Calculated properties

DFT-r2SCAN predicts that an O atom (bonded to 1 In and 2 Ga; to 1 In, 2 Ga and 1 Zn without the defect; 2.48 Å from the defect) at an O vacancy (charge +2; the missing O was bonded to 2 In, 1 Ga and 1 Zn; nearest metals Zn at 2.5 Å, In at 2.5 Å, Ga at 2.7 Å, In at 2.8 Å and Zn at 3.1 Å) in amorphous InGaZnO4 (remark: such values missed their lab check; a learned potential made the glass) has a quadrupole coupling C_Q of ¹⁷O of 6.21 MHz and a field-gradient asymmetry η of 0.25.